Simulation summary

When triclinic NaSb3O4I2 in No. 1 is calculated with r²SCAN, the net moment is 0.00 μB per atom.

We ran r2SCAN+rVV10 on rhombohedral In3SCl in No. 161 and found that its net moment is 0.00 μB per atom.

We ran HSE06+D3 on orthorhombic SiAsH in No. 36 and found that its net moment is 0.00 μB per atom.

We ran optB86b-vdW on Ba3Cu2S2F4 in I4/mmm and found that its net moment is 0.00 μB per atom.

We ran r²SCAN on rhombohedral MgHf2S3 in No. 160 and found that its net moment is 0.00 μB per atom.

When tetragonal LiSrAuSbAs in No. 129 is calculated with GGA-PBE, the net moment is 0.00 μB per atom.

When cubic MgPtGa2 in No. 225 is calculated with r²SCAN, the net moment is 0.00 μB per atom.

We ran r²SCAN on orthorhombic SrMg4Ga in No. 63 and found that its net moment is 0.00 μB per atom.